Simulation summary

| Crystal | Case | Method | Shortest bond length from Sn to the ligand's phenolic O [Å] | Longest bond length from Sn to the ligand's phenolic O [Å] | Minimum Sn–OH bond distance [Å] | Length of the longest tin–hydroxide bond [Å] | r(Sn–O_water) [Å] |
|---|---|---|---|---|---|---|---|
| aqueous-phase [Sn(C6H4O2)(OH)3(H2O)]− | octahedral, singlet, ligand bound by 2 phenolic O; ligand, in any protonation state: catecholate | B3LYP-D4/C-PCM with no outer waters | 2.090 | 2.096 | 2.028 | 2.043 | 2.403 |